Calculated properties

r²SCAN gives an O atom (bonded to 3 In and 1 Zn; 3.12 Å from the defect) (the higher in coupling of 2 such) at an O vacancy holding one H (charge -1; as H on metal; the missing O was bonded to 2 In and 2 Zn; nearest metals Zn at 1.8 Å, Zn at 1.9 Å, In at 2.1 Å, In at 2.6 Å and Zn at 3.7 Å) in amorphous multicomponent oxide with In, Ga and Zn cations in a mole ratio of 3:1:1 (remark: such values missed their lab check; a learned potential made the glass; it may ionize in a larger cell; metals trap two of the electrons, and in HSE06 such forms are almost never as stable as charge +1) a quadrupole coupling C_Q of ¹⁷O of 1.67 MHz and a field-gradient asymmetry η of 0.88.

r²SCAN predicts that an O atom (bonded to 3 In at 2.00 to 2.07 Å) in amorphous In-Ga-Zn oxide (In:Ga:Zn = 3:2:1) (defect-free, quenched sample 5) (remark: such values missed their lab check; a learned potential made the glass) has a quadrupole coupling C_Q of ¹⁷O of 5.99 MHz and a field-gradient asymmetry η of 0.11.

LAK on r²SCAN geometries gives an O atom (bonded to 3 Ga; 3.06 Å from the defect) at an O vacancy holding one H (charge +1; as H on metal; the missing O was bonded to 1 In and 2 Ga; nearest metals Ga at 2.0 Å, In at 2.1 Å, Ga at 3.0 Å, Ga at 3.1 Å and Ga at 3.6 Å) in amorphous In-Ga oxide (In:Ga = 1:5) (remark: such values missed their lab check; a learned potential made the glass) a quadrupole coupling C_Q of ¹⁷O of 4.04 MHz.

LAK on r²SCAN geometries predicts that an O atom (bonded to 2 In and 1 Ga; 3.90 Å from the defect) at interstitial H (charge -1; as a hydroxyl; nearest metals Zn at 2.4 Å, In at 2.5 Å, Zn at 2.7 Å, In at 2.9 Å and In at 3.0 Å) in amorphous multicomponent oxide with In, Ga and Zn cations in a mole ratio of 2:1:2 (remark: such values missed their lab check; a learned potential made the glass; it may ionize in a larger cell; metals trap two of the electrons, and in HSE06 such forms are almost never as stable as charge +1) has a quadrupole coupling C_Q of ¹⁷O of 4.96 MHz.

LAK on r²SCAN geometries predicts that an O atom (bonded to 4 In; 3.18 Å from the defect) at an O vacancy (charge +2; the missing O was bonded to 1 In and 2 Zn; nearest metals In at 2.2 Å, Zn at 2.3 Å, Zn at 2.5 Å, In at 3.2 Å and In at 3.7 Å) in amorphous In-Zn oxide (In:Zn = 5:1) (remark: such values missed their lab check; a learned potential made the glass) has a quadrupole coupling C_Q of ¹⁷O of -1.95 MHz.

r²SCAN predicts that an O atom (bonded to 4 Zn; 2.82 Å from the defect) at an O vacancy holding two H (charge 0; as two H on metals; the missing O was bonded to 1 Ga and 3 Zn; nearest metals Ga at 1.7 Å, Zn at 2.2 Å, Zn at 2.4 Å, Zn at 2.5 Å and Zn at 3.3 Å) in amorphous Ga-Zn oxide (Ga:Zn = 1:2) (remark: such values missed their lab check; a learned potential made the glass; includes a lasting rearrangement of the glass) has a quadrupole coupling C_Q of ¹⁷O of -2.03 MHz and a field-gradient asymmetry η of 0.75.

HSE06 on r²SCAN geometries predicts that an O atom (bonded to 3 In; 3.72 Å from the defect) at two interstitial H from a split H2 (charge 0; as one H on metal and a hydroxyl; the metals nearest to either H are Zn at 1.6 Å, Zn at 2.4 Å, In at 2.5 Å, Zn at 2.6 Å and In at 2.7 Å) in amorphous ternary oxide containing indium and zinc in a mole ratio of 2 to 1 (remark: such values missed their lab check; a learned potential made the glass) has a quadrupole coupling C_Q of ¹⁷O of 5.97 MHz.

LAK on r²SCAN geometries predicts that an O atom (bonded to 2 Ga and 1 Zn; 3.89 Å from the defect) at an O vacancy (charge +2; the missing O was bonded to 2 Ga and 1 Zn; nearest metals Ga at 2.3 Å, Zn at 2.4 Å, Ga at 2.6 Å, Ga at 3.5 Å and Ga at 3.6 Å) in amorphous multicomponent oxide with In, Ga and Zn cations in a mole ratio of 1:4:1 (remark: such values missed their lab check; a learned potential made the glass) has a quadrupole coupling C_Q of ¹⁷O of 4.80 MHz.

HSE06 on r²SCAN geometries predicts that an O atom (bonded to 2 Ga and 2 Zn; 3.74 Å from the defect) at interstitial H (charge -1; as H on metal; nearest metals Zn at 1.7 Å, Ga at 1.7 Å, Zn at 2.8 Å, Ga at 3.1 Å and Ga at 3.1 Å) in amorphous ternary oxide containing gallium and zinc in a mole ratio of 5 to 1 (remark: such values missed their lab check; a learned potential made the glass; usually not the lowest form at this charge) has a quadrupole coupling C_Q of ¹⁷O of -3.23 MHz.

HSE06 on r²SCAN geometries gives an O atom (bonded to 1 Ga and 2 Zn at 1.81 to 1.92 Å) (the higher in coupling of 2 such) in amorphous ternary oxide containing gallium and zinc in a mole ratio of 1 to 5 (defect-free, melt-quenched sample 6) (remark: such values missed their lab check; a learned potential made the glass) a quadrupole coupling C_Q of ¹⁷O of 4.45 MHz.

HSE06 on r²SCAN geometries gives an O atom (bonded to 4 In at 2.14 to 2.33 Å) in glassy In2O3 (defect-free, melt-quenched sample 5) (remark: such values missed their lab check; a learned potential made the glass) a quadrupole coupling C_Q of ¹⁷O of -1.95 MHz.

r²SCAN predicts that an O atom (bonded to 2 Ga and 1 Zn; 3.83 Å from the defect) at interstitial H (charge -1; as a hydroxyl; nearest metals Ga at 2.4 Å, Ga at 2.4 Å, Ga at 2.7 Å, Zn at 2.8 Å and Ga at 3.1 Å) in amorphous ternary oxide containing gallium and zinc in a mole ratio of 2 to 1 (remark: such values missed their lab check; a learned potential made the glass; metals trap two of the electrons; includes a lasting rearrangement of the glass) has a quadrupole coupling C_Q of ¹⁷O of 4.69 MHz and a field-gradient asymmetry η of 0.82.

HSE06 on r²SCAN geometries gives an O atom (bonded to 3 In and 1 Zn; 3.50 Å from the defect) at an O vacancy holding one H (charge -1; as H on metal; the missing O was bonded to 1 In, 1 Ga and 1 Zn; nearest metals Ga at 1.6 Å, In at 1.9 Å, Zn at 1.9 Å, Ga at 3.2 Å and In at 3.5 Å) in amorphous InGaZnO4 (cooled at 3 K/ps) (remark: such values missed their lab check; a learned potential made the glass; metals trap two of the electrons, and in HSE06 such forms are almost never as stable as charge +1; includes a lasting rearrangement of the glass; the sign means little, as η is near 1) a quadrupole coupling C_Q of ¹⁷O of 2.14 MHz.

HSE06 on r²SCAN geometries predicts that an O atom (bonded to 4 In at 2.12 to 2.23 Å) in amorphous ternary oxide containing indium and gallium in a mole ratio of 2 to 1 (defect-free, melt-quenched sample 5) (remark: such values missed their lab check; a learned potential made the glass; the sign means little, as η is near 1) has a quadrupole coupling C_Q of ¹⁷O of -1.64 MHz.

HSE06 on r²SCAN geometries gives an O atom (bonded to 3 Ga; 3.37 Å from the defect) at interstitial H (charge +1; as a hydroxyl; nearest metals Ga at 2.4 Å, Ga at 2.4 Å, Ga at 3.0 Å, Ga at 3.1 Å and In at 3.4 Å) in amorphous ternary oxide containing indium and gallium in a mole ratio of 1 to 2 (remark: such values missed their lab check; a learned potential made the glass) a quadrupole coupling C_Q of ¹⁷O of 6.55 MHz.

HSE06 on r²SCAN geometries gives an O atom (bonded to 1 In and 3 Zn at 1.90 to 2.21 Å) in amorphous multicomponent oxide with In, Ga and Zn cations in a mole ratio of 1:3:6 (defect-free, melt-quenched sample 8) (remark: such values missed their lab check; a learned potential made the glass) a quadrupole coupling C_Q of ¹⁷O of -2.80 MHz.

r²SCAN gives an O atom (bonded to 1 Ga and 2 Zn; 2.96 Å from the defect) at an O vacancy with one H 3.4 Å away (charge -1; as H on metal; the missing O was bonded to 1 Ga and 2 Zn; the metals nearest to the vacant site are Zn at 1.6 Å, Zn at 1.7 Å, Zn at 2.1 Å, Zn at 2.2 Å and Zn at 3.3 Å) in amorphous multicomponent oxide with In, Ga and Zn cations in a mole ratio of 1:1:4 (remark: such values missed their lab check; a learned potential made the glass; it may ionize in a larger cell; metals trap two of the electrons, and in HSE06 such forms are almost never as stable as charge +1; includes a lasting rearrangement of the glass) a quadrupole coupling C_Q of ¹⁷O of 4.53 MHz and a field-gradient asymmetry η of 0.23.

r²SCAN gives an O atom (bonded to 1 In and 2 Ga; 3.24 Å from the defect) at an O vacancy (charge 0; the missing O was bonded to 2 Ga and 1 Zn; nearest metals Ga at 1.6 Å, Ga at 1.7 Å, Zn at 2.7 Å, Ga at 3.4 Å and Zn at 3.5 Å) in amorphous multicomponent oxide with In, Ga and Zn cations in a mole ratio of 2:3:1 (remark: such values missed their lab check; a learned potential made the glass) a quadrupole coupling C_Q of ¹⁷O of 4.14 MHz and a field-gradient asymmetry η of 0.62.

LAK on r²SCAN geometries predicts that an O atom (bonded to 1 In and 3 Zn; 3.24 Å from the defect) at an O vacancy with one H 3.0 Å away (charge -1; as H on metal; the missing O was bonded to 1 In and 3 Zn; the metals nearest to the vacant site are Zn at 1.4 Å, Zn at 1.5 Å, In at 2.1 Å, Zn at 2.5 Å and Zn at 3.2 Å) in amorphous ternary oxide containing indium and zinc in a mole ratio of 1 to 3 (remark: such values missed their lab check; a learned potential made the glass; it may ionize in a larger cell; metals trap two of the electrons, and in HSE06 such forms are almost never as stable as charge +1) has a quadrupole coupling C_Q of ¹⁷O of 3.39 MHz.

HSE06 on r²SCAN geometries gives an O atom (bonded to 1 In, 1 Ga and 1 Zn; to 1 In, 2 Ga and 1 Zn without the defect; 2.36 Å from the defect) at an O vacancy holding one H (charge -1; as H on metal; the missing O was bonded to 1 In and 2 Ga; nearest metals Ga at 1.9 Å, Ga at 2.0 Å, In at 2.3 Å, In at 3.0 Å and Zn at 3.5 Å) in amorphous In-Ga-Zn oxide (In:Ga:Zn = 2:1:1) (remark: such values missed their lab check; a learned potential made the glass; it may ionize in a larger cell; metals trap two of the electrons, and in HSE06 such forms are almost never as stable as charge +1) a quadrupole coupling C_Q of ¹⁷O of 4.40 MHz.

HSE06 on r²SCAN geometries gives an O atom (bonded to 1 In and 3 Zn at 1.97 to 2.10 Å) in amorphous ternary oxide containing indium and zinc in a mole ratio of 1 to 5 (defect-free, melt-quenched sample 6) (remark: such values missed their lab check; a learned potential made the glass) a quadrupole coupling C_Q of ¹⁷O of 2.68 MHz.

HSE06 on r²SCAN geometries predicts that an O atom (bonded to 1 In, 1 Ga and 1 Zn; 3.87 Å from the defect) at an O vacancy (charge 0; the missing O was bonded to 2 Ga and 2 Zn; nearest metals Zn at 1.5 Å, Ga at 1.5 Å, Zn at 2.3 Å, Ga at 2.3 Å and Ga at 3.5 Å) in amorphous multicomponent oxide with In, Ga and Zn cations in a mole ratio of 1:3:2 (remark: such values missed their lab check; a learned potential made the glass) has a quadrupole coupling C_Q of ¹⁷O of 6.93 MHz.

LAK on r²SCAN geometries gives an O atom (bonded to 3 Ga; 3.22 Å from the defect) at an O vacancy (charge +2; the missing O was bonded to 3 Ga; nearest metals Ga at 2.0 Å, Ga at 2.2 Å, Ga at 2.6 Å, Ga at 3.1 Å and Ga at 3.4 Å) in amorphous Ga2O3 (remark: such values missed their lab check; a learned potential made the glass) a quadrupole coupling C_Q of ¹⁷O of 5.74 MHz.

LAK on r²SCAN geometries gives an O atom (bonded to 4 In; 2.99 Å from the defect) at an O vacancy holding one H (charge -1; as H on metal; the missing O was bonded to 2 In and 2 Zn; nearest metals Zn at 2.0 Å, In at 2.0 Å, Zn at 2.2 Å, In at 2.4 Å and Zn at 3.1 Å) in amorphous multicomponent oxide with In, Ga and Zn cations in a mole ratio of 5:1:6 (remark: such values missed their lab check; a learned potential made the glass; it may ionize in a larger cell; metals trap two of the electrons, and in HSE06 such forms are almost never as stable as charge +1) a quadrupole coupling C_Q of ¹⁷O of -3.58 MHz.